DFT results

PBE predicts that an ultrathin sheet of ScBiSb2Te6 (+1.5% biaxial strain in its plane) has a calculated direct band gap of 1.127 eV.
PBE gives In2Ga3AlN6 (Pm) (+0.75% biaxial strain in the (001) plane) a calculated direct band gap of 0.595 eV.
HSE06 gives Li2O (Pn-3m) a calculated direct band gap of 4.931 eV.
HSE06@PBE predicts that HfGeSi4N8 (Pm) (+0.75% uniaxial strain along [010]) has a calculated direct band gap of 4.324 eV.
LDA predicts that BaCaSn2O6 (P4/mmm) has a calculated direct band gap of 1.602 eV.
HSE06 predicts that orthorhombic CsCu2I3 (Cmcm) has a calculated direct band gap of 3.270 eV.
GW (G0W0 from PBEsol) gives orthorhombic ordered Al0.5In0.5As0.5Sb0.5 (Pmm2) a calculated direct band gap of 0.709 eV.
HSE06@PBE gives In2SbCl (Pmn21) (+1% uniaxial strain along [010]) a calculated direct band gap of 0.853 eV.